FeMn2 (P-3m1)
functional: PBE
remark: doubtful
elastic modulus C13: 152.8 GPa
elastic modulus C33: 543.0 GPa
elastic modulus C44: 122.1 GPa
ν_H: 0.290
longitudinal sound velocity v_l (polycrystalline): 7.334 km s⁻¹
polycrystalline shear wave velocity: 3.987 km s⁻¹

SrCu2O2 (I41/amd)
functional: PBE
min. optical phonon freq. at Γ (imag. as negative): 55.72 cm-1
one-third of the trace of the high-frequency dielectric tensor: 5.886
n_∞ (orientational average): 2.426

Hf2SrBaO6 (P4/mmm, tetragonal)
functional: PBE
computed energy band gap: 3.8 eV

Al2ScLaO6 (Imm2, orthorhombic), (010) biaxial strain, ε = +4.5%
functional: PBEsol
volume: 11 Å3/atom